crystal  space group  case  expt.  functional  ΔHf [eV/atom]
B19 MoIr  Pmma  -  -  r2SCAN  -0.34
monoclinic Pb2O3  P2_1/c  -  formation enthalpy = -491.7 kJ/mol, or -1.019 eV/atom (298 K)  HSE06  -0.87
monoclinic Pb3SiO5  P2_1  -  -  HSE06  -1.69
orthorhombic Rb2AgNbSe4  Fddd  -  -  r2SCAN+rVV10  -1.08
monoclinic Zr4C3  C2/m  -  -  PBEsol  -0.77
orthorhombic Sr24ZrGe7O40  Imm2  -  -  r2SCANh  -2.81
LiOs2O6  P321  -  -  r2SCAN  -1.35
InAlN2  Pmc21  -  -  HSE06  -0.68
orthorhombic CuGePSe  Pmm2  without spin polarization  -  r2SCAN  -0.18
trigonal Ca9Pb3O2  P-3m1  -  -  r2SCAN  -1.40
tetragonal Tm5Ir4Ge10  P4/mbm  -  -  r2SCAN  -0.83
NiAuIn2  P-3m1  -  -  r2SCAN  -0.22
monoclinic Cu2SiTe3  Cc  -  -  HSEsol  -0.18
Na2NiH4  I4/mmm  -  -  PBEsol  -0.22
Ba2MgO3  C2/c  -  -  r2SCAN  -2.81
CaIrO3  Pnma  -  -  r2SCAN  -1.86
LuGa2  Cmmm  -  -  r2SCAN  -0.53
orthorhombic Hf4O  Cmce  -  -  r2SCAN  -1.18
Ca2AlO3Br  P4/nmm  -  -  r2SCAN  -3.09
monoclinic Ni2V4O9  Cc  -  -  r2SCAN  -2.26
HgZn7Sn8As16  I-4  -  -  HSEsol  -0.23
rhombohedral Pd3S8  R-3  -  -  r2SCAN  -0.23
rhombohedral Mn4Co11Ge5  R-3m  -  -  r2SCAN  -0.23
1:2 ordered perovskite Ba3CaTa2O9  -  -  -  HSE06  -3.15